First-principles data

MACE-MPA-0 (machine-learned potential) predicts that CoAg3Ti3Al (space group C222) (remark: doubtful: it relaxed to a cell whose proportions differ from the given one's by over 8%) has a Hill shear modulus of 35.46 GPa, a Young's modulus (Voigt–Reuss–Hill average) of 97.39 GPa, a maximum zone-centre vibrational frequency of the computational cell of 271.6 cm-1, a formation energy referenced to the C222 phases of CoAg3Al4 and CoAg3Ti4 of -19.64 meV/atom, a Poisson's ratio (Voigt–Reuss–Hill average) of 0.373 and a speed of sound (longitudinal, polycrystalline) of 4.952 km/s.
SevenNet-0 (machine-learned potential) predicts that In2AlN2As (space group Imm2) has a Hill shear modulus of 26.99 GPa, a Young's modulus (Voigt–Reuss–Hill average) of 72.94 GPa, a Poisson's ratio (Voigt–Reuss–Hill average) of 0.351, an estimated Vickers hardness (empirical correlation) of 4.075 GPa, a speed of sound (longitudinal, polycrystalline) of 4.594 km/s and a vt (polycrystal) of 2.199 km/s.
SevenNet-l3i5 (machine-learned potential) gives YBi3O4Se2 (space group Amm2) a Hill shear modulus of 25.87 GPa, a Young's modulus (Voigt–Reuss–Hill average) of 69.46 GPa, a maximum zone-centre vibrational frequency of the computational cell of 501.2 cm-1, a formation energy referenced to the I4/mmm phases of Bi2O2Se and Y2O2Se of 2.187 meV/atom, a Poisson's ratio (Voigt–Reuss–Hill average) of 0.342 and a speed of sound (longitudinal, polycrystalline) of 3.619 km/s.
PET-OMAD-S (machine-learned potential) predicts that VSb3Rh12 (space group Im-3m) has a Hill shear modulus of 105.4 GPa, a Young's modulus (Voigt–Reuss–Hill average) of 273.0 GPa, a maximum zone-centre vibrational frequency of the computational cell of 232.7 cm-1, a formation energy referenced to the Pm-3m phases of VRh3 and SbRh3 of 0.051 meV/atom, a Poisson's ratio (Voigt–Reuss–Hill average) of 0.294 and a speed of sound (longitudinal, polycrystalline) of 5.532 km/s.
PBEsol predicts that Ca2OS (space group Pmmn) has a Hill shear modulus of 41.91 GPa, a Young's modulus (Voigt–Reuss–Hill average) of 105.5 GPa, a Poisson's ratio (Voigt–Reuss–Hill average) of 0.259, a speed of sound (longitudinal, polycrystalline) of 6.735 km/s, a vt (polycrystal) of 3.843 km/s and a Debye temperature from elastic constants of 478.6 K.
HSE06 gives Sr3Al2SnO9 (space group P-3m1) a Hill shear modulus of 85.76 GPa, a Young's modulus (Voigt–Reuss–Hill average) of 219.1 GPa, a second-order elastic constant C11 of 278.8 GPa, a second-order elastic constant C12 of 109.3 GPa, a second-order elastic constant C13 of 104.5 GPa and a second-order elastic constant C33 of 282.4 GPa.
PET-OMat-S (machine-learned potential) gives rocksalt cadmium oxide a Hill shear modulus of 42.26 GPa, a Young's modulus (Voigt–Reuss–Hill average) of 113.7 GPa, a second-order elastic constant C11 of 174.8 GPa, a second-order elastic constant C12 of 96.48 GPa, a second-order elastic constant C44 of 44.48 GPa and a Poisson's ratio (Voigt–Reuss–Hill average) of 0.345.
PET-OMat-S (machine-learned potential) predicts that TiNb5Co6 (space group Immm) has a Hill shear modulus of 68.14 GPa, a Young's modulus (Voigt–Reuss–Hill average) of 182.2 GPa, a Poisson's ratio (Voigt–Reuss–Hill average) of 0.337, a speed of sound (longitudinal, polycrystalline) of 5.708 km/s, a vt (polycrystal) of 2.832 km/s and a Debye temperature from elastic constants of 391.6 K.
r2SCAN gives SrSb2O6 (space group C2/m) a Hill shear modulus of 48.72 GPa, a Young's modulus (Voigt–Reuss–Hill average) of 124.3 GPa, a Poisson's ratio (Voigt–Reuss–Hill average) of 0.276, a speed of sound (longitudinal, polycrystalline) of 5.482 km/s, a vt (polycrystal) of 3.050 km/s and a Debye temperature from elastic constants of 409.6 K.
EAM (force field) predicts that Fe3Pd5 (space group P4/mmm) has a Hill shear modulus of 55.48 GPa, a Young's modulus (Voigt–Reuss–Hill average) of 151.1 GPa, a second-order elastic constant C11 of 277.2 GPa, a second-order elastic constant C12 of 117.3 GPa, a second-order elastic constant C13 of 162.2 GPa and a second-order elastic constant C33 of 203.3 GPa.
MACE-MPA-0 (machine-learned potential) predicts that MnSnPb (space group Ima2) has a Hill shear modulus of 22.97 GPa, a Young's modulus (Voigt–Reuss–Hill average) of 59.06 GPa, a maximum zone-centre vibrational frequency of the computational cell of 124.5 cm-1, a formation energy referenced to the I4/mcm phases of MnSn2 and MnPb2 of 27.73 meV/atom, a Poisson's ratio (Voigt–Reuss–Hill average) of 0.286 and a speed of sound (longitudinal, polycrystalline) of 2.865 km/s.
MACE-MPA-0 (machine-learned potential) gives YScTi2V2Ir4 (space group C222) (remark: doubtful: it relaxed to a cell whose proportions differ from the given one's by over 8%) a Hill shear modulus of 37.57 GPa, a Young's modulus (Voigt–Reuss–Hill average) of 103.5 GPa, a maximum zone-centre vibrational frequency of the computational cell of 291.9 cm-1, a formation energy referenced to the I-4m2 phases of YTiVIr2 and ScTiVIr2 of 0.271 meV/atom, a Poisson's ratio (Voigt–Reuss–Hill average) of 0.378 and a speed of sound (longitudinal, polycrystalline) of 4.378 km/s.
SevenNet-l3i5 (machine-learned potential) gives Ti3Ir2Pt (space group P4/mmm) a Hill shear modulus of 57.08 GPa, a Young's modulus (Voigt–Reuss–Hill average) of 157.6 GPa, a second-order elastic constant C11 of 271.0 GPa, a second-order elastic constant C12 of 202.9 GPa, a second-order elastic constant C13 of 185.2 GPa and a second-order elastic constant C33 of 290.4 GPa.
PET-MAD-S 1.6 (machine-learned potential) gives TiSiC2 (space group Pmc2_1) (remark: doubtful: the cell is unstable against strain in DFT) a Hill shear modulus of 79.44 GPa, a Young's modulus (Voigt–Reuss–Hill average) of 202.2 GPa, a Poisson's ratio (Voigt–Reuss–Hill average) of 0.273, a speed of sound (longitudinal, polycrystalline) of 8.307 km/s, a vt (polycrystal) of 4.642 km/s and a Debye temperature from elastic constants of 686.5 K.
MACE-MPA-0 (machine-learned potential) predicts that HfGeN2O (space group Cc) has a Hill shear modulus of 23.14 GPa, a Young's modulus (Voigt–Reuss–Hill average) of 59.11 GPa, a Poisson's ratio (Voigt–Reuss–Hill average) of 0.277, a speed of sound (longitudinal, polycrystalline) of 3.622 km/s, a vt (polycrystal) of 2.011 km/s and a Debye temperature from elastic constants of 258.7 K.
MACE-MPA-0 (machine-learned potential) gives KRbSn2S3 (space group R-3m) a Hill shear modulus of 7.16 GPa, a Young's modulus (Voigt–Reuss–Hill average) of 18.95 GPa, a second-order elastic constant C11 of 32.89 GPa, a second-order elastic constant C12 of 12.44 GPa, a second-order elastic constant C13 of 7.98 GPa and a second-order elastic constant C33 of 38.93 GPa.